DFT results

bare Rh(111), O atom (bonded to H and Si, and to Rh of the surface) of intact adsorbed SiMe3(OH), coverage 1.01 per nm²; PBEsol ΔSCF on r²SCAN+rVV10 geometries (remark: not checked against measurements); core-level O 1s binding-energy shift (relative to O bonded to H and Si in gaseous SiMe3(OH), after adding the adsorbate-free surface's work function) -0.63 eV
pristine Ta(110), ordered monolayer of the sulfonic acid C12H26O3S (R-SO3H → RSO3* + ½ H2, R = dodecyl), coverage 3.72 molecules nm⁻², 2 per surface cell; rev-vdW-DF2 (remark: this kind of calculation missed its lab check); monolayer thickness (from the uncoated surface's top atom to the molecules', not counting H) 13.0 Å